Simulation summary

1. neodymium-doped ZrO$_2$ in the polar Pca2_1 phase, Nd on 6.25% of cation sites with compensating V_O on 1.56% of O sites, in-plane lattice fixed to the polar phase's (111) plane at +2% biaxial strain, most stable orientation of this phase, one Zr$_{30}$Nd$_2$O$_{63}$ special quasirandom structure: LDA (remark: not checked against measurements) smallest pseudocubic lattice constant 5.080 Å, pseudocubic lattice parameter b$_{pc}$, with a$_{pc}$ ≤ b$_{pc}$ ≤ c$_{pc}$ 5.101 Å, pseudocubic long-axis length 5.269 Å
2. polar orthorhombic (Pca21) HfO2 with Lu on 6.25% of the cation sites and compensating vacancies on 1.56% of the O sites, clamped to the polar phase's (111) plane at +2% biaxial strain, in its own lowest orientation, one quasi-random Hf30Lu2O63 cell: r²SCAN+rVV10 (remark: not checked against measurements) smallest pseudocubic lattice constant 5.071 Å, pseudocubic lattice parameter b$_{pc}$, with a$_{pc}$ ≤ b$_{pc}$ ≤ c$_{pc}$ 5.103 Å, pseudocubic long-axis length 5.281 Å
3. magnesium-doped ZrO$_2$ in the polar Pca2_1 phase, Mg on 6.25% of cation sites with compensating V_O on 3.12% of O sites, in-plane lattice fixed to the polar phase's (001) plane at -2% biaxial strain, most stable orientation of this phase, one Zr$_{30}$Mg$_2$O$_{62}$ special quasirandom structure: r²SCAN+rVV10 (remark: not checked against measurements) smallest pseudocubic lattice constant 4.966 Å, pseudocubic lattice parameter b$_{pc}$, with a$_{pc}$ ≤ b$_{pc}$ ≤ c$_{pc}$ 5.134 Å, pseudocubic long-axis length 5.275 Å
4. polar orthorhombic (Pca21) ZrO2 with uncompensated vacancies on 3.12% of the O sites, clamped to the polar phase's (111) plane at +2% biaxial strain, in its own lowest orientation, Zr32O62 cell: LDA (remark: not checked against measurements) smallest pseudocubic lattice constant 5.047 Å, pseudocubic lattice parameter b$_{pc}$, with a$_{pc}$ ≤ b$_{pc}$ ≤ c$_{pc}$ 5.054 Å, pseudocubic long-axis length 5.254 Å
5. magnesium-doped HfO$_2$ in the polar Pca2_1 phase, Mg on 6.25% of cation sites with compensating V_O on 3.12% of O sites, in-plane lattice fixed to the polar phase's (111) plane at -2% biaxial strain, most stable orientation of this phase, one Hf$_{30}$Mg$_2$O$_{62}$ special quasirandom structure: LDA (remark: not checked against measurements) smallest pseudocubic lattice constant 4.954 Å, pseudocubic lattice parameter b$_{pc}$, with a$_{pc}$ ≤ b$_{pc}$ ≤ c$_{pc}$ 4.975 Å, pseudocubic long-axis length 5.125 Å
6. antipolar orthorhombic (Pbca) Hf0.25Zr0.75O2 with Sc on 12.5% of the cation sites and compensating vacancies on 3.12% of the O sites, stress-free, one quasi-random Zr21Hf7Sc4O62 cell: r²SCAN (remark: not checked against measurements) smallest pseudocubic lattice constant 5.046 Å, pseudocubic lattice parameter b$_{pc}$, with a$_{pc}$ ≤ b$_{pc}$ ≤ c$_{pc}$ 5.115 Å, pseudocubic long-axis length 5.222 Å
7. Hf$_{0.5}$Zr$_{0.5}$O$_2$ in the antipolar Pbca structure, dual-substituted on the cation sublattice with 6.25% Mg and 12.5% Ta, relaxed lattice parameters and positions (zero stress), one Hf$_{13}$Zr$_{13}$Ta$_4$Mg$_2$O$_{64}$ SQS, no configurational averaging: r²SCAN+rVV10 (remark: not checked against measurements) smallest pseudocubic lattice constant 4.986 Å, pseudocubic lattice parameter b$_{pc}$, with a$_{pc}$ ≤ b$_{pc}$ ≤ c$_{pc}$ 5.045 Å, pseudocubic long-axis length 5.214 Å
8. neodymium-doped HfO$_2$ in the polar Pca2_1 phase, Nd on 6.25% of cation sites with compensating V_O on 1.56% of O sites, in-plane lattice fixed to the polar phase's (001) plane at -2% biaxial strain, most stable orientation of this phase, one Hf$_{30}$Nd$_2$O$_{63}$ special quasirandom structure: LDA (remark: not checked against measurements) smallest pseudocubic lattice constant 4.900 Å, pseudocubic lattice parameter b$_{pc}$, with a$_{pc}$ ≤ b$_{pc}$ ≤ c$_{pc}$ 5.102 Å, pseudocubic long-axis length 5.227 Å
9. substoichiometric antipolar Pbca HfO$_2$ missing 3.12% of its oxygen atoms, with the vacancies uncompensated, Hf$_{32}$O$_{62}$ supercell in its lowest-energy orientation, clamped to the -2% biaxially strained (001) plane of the polar phase: r²SCAN+rVV10 (remark: not checked against measurements) smallest pseudocubic lattice constant 4.915 Å, pseudocubic lattice parameter b$_{pc}$, with a$_{pc}$ ≤ b$_{pc}$ ≤ c$_{pc}$ 5.126 Å, pseudocubic long-axis length 5.220 Å
10. antipolar Pbca-Hf$_{0.5}$Zr$_{0.5}$O$_2$ with 12.5% of the host cations replaced by cerium, in-plane lattice fixed to the polar phase's (001) plane at 0% biaxial strain, most stable orientation of this phase, one Hf$_{14}$Zr$_{14}$Ce$_4$O$_{64}$ special quasirandom structure: r²SCAN (remark: not checked against measurements) smallest pseudocubic lattice constant 5.089 Å, pseudocubic lattice parameter b$_{pc}$, with a$_{pc}$ ≤ b$_{pc}$ ≤ c$_{pc}$ 5.105 Å, pseudocubic long-axis length 5.305 Å
11. antipolar Pbca-ZrO$_2$ with 3.12% of the host cations replaced by beryllium and 1.56% of the oxygen sites left vacant to compensate, in-plane lattice fixed to the polar phase's (001) plane at 0% biaxial strain, most stable orientation of this phase, one Zr$_{31}$BeO$_{63}$ special quasirandom structure: r²SCAN+rVV10 (remark: not checked against measurements) smallest pseudocubic lattice constant 5.024 Å, pseudocubic lattice parameter b$_{pc}$, with a$_{pc}$ ≤ b$_{pc}$ ≤ c$_{pc}$ 5.077 Å, pseudocubic long-axis length 5.270 Å
12. (Y, W) co-doped monoclinic HfO$_2$ (P21/c) with 12.5% Y and 6.25% W on the cation sites, relaxed lattice parameters and positions (zero stress), one Hf$_{26}$Y$_4$W$_2$O$_{64}$ SQS, no configurational averaging: r²SCAN+rVV10 (remark: not checked against measurements) smallest pseudocubic lattice constant 5.120 Å, pseudocubic lattice parameter b$_{pc}$, with a$_{pc}$ ≤ b$_{pc}$ ≤ c$_{pc}$ 5.209 Å, pseudocubic long-axis length 5.272 Å
13. ZrO$_2$:Pr (12.5 cat%) in the monoclinic P21/c phase with compensating V_O on 3.12% of sites, relaxed lattice parameters and positions (zero stress), one Zr$_{28}$Pr$_4$O$_{62}$ SQS, no configurational averaging: r²SCAN (remark: not checked against measurements) smallest pseudocubic lattice constant 5.220 Å, pseudocubic lattice parameter b$_{pc}$, with a$_{pc}$ ≤ b$_{pc}$ ≤ c$_{pc}$ 5.272 Å, pseudocubic long-axis length 5.375 Å
14. antipolar Pbca-Hf$_{0.5}$Zr$_{0.5}$O$_2$ with 3.12% of the host cations replaced by beryllium and 1.56% of the oxygen sites left vacant to compensate, in-plane lattice fixed to the polar phase's (001) plane at 0% biaxial strain, most stable orientation of this phase, one Zr$_{16}$Hf$_{15}$BeO$_{63}$ special quasirandom structure: LDA (remark: not checked against measurements) smallest pseudocubic lattice constant 4.971 Å, pseudocubic lattice parameter b$_{pc}$, with a$_{pc}$ ≤ b$_{pc}$ ≤ c$_{pc}$ 4.995 Å, pseudocubic long-axis length 5.191 Å
15. substoichiometric antipolar Pbca Hf$_{0.5}$Zr$_{0.5}$O$_2$ missing 1.56% of its oxygen atoms, with the vacancies uncompensated, in-plane lattice fixed to the polar phase's (111) plane at -2% biaxial strain, most stable orientation of this phase, one Hf$_{16}$Zr$_{16}$O$_{63}$ special quasirandom structure: r²SCAN (remark: not checked against measurements) smallest pseudocubic lattice constant 4.997 Å, pseudocubic lattice parameter b$_{pc}$, with a$_{pc}$ ≤ b$_{pc}$ ≤ c$_{pc}$ 5.037 Å, pseudocubic long-axis length 5.212 Å
16. polar orthorhombic (Pca21) Hf0.5Zr0.5O2 with Ba on 6.25% of the cation sites and compensating vacancies on 3.12% of the O sites, clamped to the polar phase's (111) plane at -2% biaxial strain, in its own lowest orientation, one quasi-random Hf15Zr15Ba2O62 cell: PBEsol (remark: not checked against measurements) smallest pseudocubic lattice constant 5.001 Å, pseudocubic lattice parameter b$_{pc}$, with a$_{pc}$ ≤ b$_{pc}$ ≤ c$_{pc}$ 5.085 Å, pseudocubic long-axis length 5.248 Å
17. antipolar Pbca-Hf$_{0.5}$Zr$_{0.5}$O$_2$ with 6.25% of the host cations replaced by strontium and 3.12% of the oxygen sites left vacant to compensate, in-plane lattice fixed to the polar phase's (001) plane at +2% biaxial strain, most stable orientation of this phase, one Hf$_{15}$Zr$_{15}$Sr$_2$O$_{62}$ special quasirandom structure: r²SCAN+rVV10 (remark: not checked against measurements) smallest pseudocubic lattice constant 4.952 Å, pseudocubic lattice parameter b$_{pc}$, with a$_{pc}$ ≤ b$_{pc}$ ≤ c$_{pc}$ 5.146 Å, pseudocubic long-axis length 5.380 Å
18. Hf$_{0.75}$Zr$_{0.25}$O$_2$ in the tetragonal P42/nmc phase with 6.25% germanium substitution on the cation sublattice, relaxed lattice parameters and positions (zero stress), one Hf$_{23}$Zr$_7$Ge$_2$O$_{64}$ SQS, no configurational averaging: r²SCAN+rVV10 (remark: not checked against measurements) smallest pseudocubic lattice constant 5.047 Å, pseudocubic lattice parameter b$_{pc}$, with a$_{pc}$ ≤ b$_{pc}$ ≤ c$_{pc}$ 5.051 Å, pseudocubic long-axis length 5.197 Å
19. ZrO$_2$ in the antipolar Pbca structure, dual-substituted on the cation sublattice with 3.12% Al and 3.12% V, relaxed lattice parameters and positions (zero stress), one Zr$_{30}$AlVO$_{64}$ SQS, no configurational averaging: LDA (remark: not checked against measurements) smallest pseudocubic lattice constant 4.967 Å, pseudocubic lattice parameter b$_{pc}$, with a$_{pc}$ ≤ b$_{pc}$ ≤ c$_{pc}$ 5.012 Å, pseudocubic long-axis length 5.183 Å
20. antipolar Pbca-HfO$_2$ with 6.25% of the host cations replaced by gadolinium and 1.56% of the oxygen sites left vacant to compensate, in-plane lattice fixed to the polar phase's (111) plane at -3% biaxial strain, most stable orientation of this phase, one Hf$_{30}$Gd$_2$O$_{63}$ special quasirandom structure: LDA (remark: not checked against measurements) smallest pseudocubic lattice constant 4.937 Å, pseudocubic lattice parameter b$_{pc}$, with a$_{pc}$ ≤ b$_{pc}$ ≤ c$_{pc}$ 4.979 Å, pseudocubic long-axis length 5.122 Å
21. beryllium-doped HfO$_2$ in the polar Pca2_1 phase, Be on 3.12% of cation sites with compensating V_O on 1.56% of O sites, in-plane lattice fixed to the polar phase's (111) plane at 0% biaxial strain, most stable orientation of this phase, one Hf$_{31}$BeO$_{63}$ special quasirandom structure: LDA (remark: not checked against measurements) smallest pseudocubic lattice constant 4.978 Å, pseudocubic lattice parameter b$_{pc}$, with a$_{pc}$ ≤ b$_{pc}$ ≤ c$_{pc}$ 4.989 Å, pseudocubic long-axis length 5.189 Å
22. antipolar Pbca-Hf$_{0.75}$Zr$_{0.25}$O$_2$ with 6.25% of the host cations replaced by barium and 3.12% of the oxygen sites left vacant to compensate, relaxed lattice parameters and positions (zero stress), one Hf$_{23}$Zr$_7$Ba$_2$O$_{62}$ SQS, no configurational averaging: r²SCAN+rVV10 (remark: not checked against measurements) smallest pseudocubic lattice constant 4.997 Å, pseudocubic lattice parameter b$_{pc}$, with a$_{pc}$ ≤ b$_{pc}$ ≤ c$_{pc}$ 5.118 Å, pseudocubic long-axis length 5.277 Å
23. antipolar orthorhombic (Pbca) HfO2 with La on 12.5% of the cation sites and compensating vacancies on 3.12% of the O sites, clamped to the polar phase's (111) plane at +2% biaxial strain, in its own lowest orientation, one quasi-random Hf28La4O62 cell: r²SCAN (remark: not checked against measurements) smallest pseudocubic lattice constant 5.123 Å, pseudocubic lattice parameter b$_{pc}$, with a$_{pc}$ ≤ b$_{pc}$ ≤ c$_{pc}$ 5.199 Å, pseudocubic long-axis length 5.318 Å
24. tetragonal (P42/nmc) ZrO2 with Al on 12.5% of the cation sites and compensating vacancies on 3.12% of the O sites, clamped to the polar phase's (001) plane at -2% biaxial strain, in its own lowest orientation, one quasi-random Zr28Al4O62 cell: PBEsol (remark: not checked against measurements; the tetragonal cell is distorted, and is tetragonal only on average) smallest pseudocubic lattice constant 4.919 Å, pseudocubic lattice parameter b$_{pc}$, with a$_{pc}$ ≤ b$_{pc}$ ≤ c$_{pc}$ 5.120 Å, pseudocubic long-axis length 5.173 Å
25. (Sr, W) co-doped monoclinic HfO$_2$ (P21/c) with 3.12% Sr and 3.12% W on the cation sites, relaxed lattice parameters and positions (zero stress), one Hf$_{30}$SrWO$_{64}$ SQS, no configurational averaging: HSE06 (remark: not checked against measurements) smallest pseudocubic lattice constant 5.142 Å, pseudocubic lattice parameter b$_{pc}$, with a$_{pc}$ ≤ b$_{pc}$ ≤ c$_{pc}$ 5.184 Å, pseudocubic long-axis length 5.313 Å
26. antipolar Pbca-HfO$_2$ with 6.25% of the host cations replaced by praseodymium and 1.56% of the oxygen sites left vacant to compensate, relaxed lattice parameters and positions (zero stress), one Hf$_{30}$Pr$_2$O$_{63}$ SQS, no configurational averaging: r²SCAN+rVV10 (remark: not checked against measurements) smallest pseudocubic lattice constant 5.035 Å, pseudocubic lattice parameter b$_{pc}$, with a$_{pc}$ ≤ b$_{pc}$ ≤ c$_{pc}$ 5.087 Å, pseudocubic long-axis length 5.246 Å
27. HfO$_2$ in the antipolar Pbca structure, dual-substituted on the cation sublattice with 6.25% La and 6.25% Ta, in-plane lattice fixed to the polar phase's (001) plane at +2% biaxial strain, most stable orientation of this phase, one Hf$_{28}$La$_2$Ta$_2$O$_{64}$ special quasirandom structure: r²SCAN+rVV10 (remark: not checked against measurements) smallest pseudocubic lattice constant 4.950 Å, pseudocubic lattice parameter b$_{pc}$, with a$_{pc}$ ≤ b$_{pc}$ ≤ c$_{pc}$ 5.159 Å, pseudocubic long-axis length 5.360 Å
28. Y+W co-substituted ZrO$_2$ with the tetragonal P42/nmc structure (cation-site fractions: 6.25% Y, 3.12% W), relaxed lattice parameters and positions (zero stress), one Zr$_{29}$Y$_2$WO$_{64}$ SQS, no configurational averaging: r²SCAN+rVV10 (remark: not checked against measurements) smallest pseudocubic lattice constant 5.095 Å, pseudocubic lattice parameter b$_{pc}$, with a$_{pc}$ ≤ b$_{pc}$ ≤ c$_{pc}$ 5.114 Å, pseudocubic long-axis length 5.191 Å
29. polar orthorhombic (Pca21) HfO2 with Ce on 6.25% of the cation sites, clamped to the polar phase's (001) plane at +1% biaxial strain, in its own lowest orientation, one quasi-random Hf30Ce2O64 cell: LDA (remark: not checked against measurements) smallest pseudocubic lattice constant 4.975 Å, pseudocubic lattice parameter b$_{pc}$, with a$_{pc}$ ≤ b$_{pc}$ ≤ c$_{pc}$ 5.056 Å, pseudocubic long-axis length 5.252 Å